Computed values

When cubic GeMg2S4 (space group Fd-3m) is calculated with SevenNet-0 (machine-learned potential), the speed of sound (longitudinal, polycrystalline) is 6.011 km/s, the vt (polycrystal) is 3.099 km/s and the Debye temperature from elastic constants is 380.5 K. We ran SevenNet-0 (machine-learned potential) on cubic C3MnN3Rb (space group Fm-3m) and found that its speed of sound (longitudinal, polycrystalline) is 4.952 km/s, its vt (polycrystal) is 1.621 km/s and its Debye temperature from elastic constants is 217.8 K.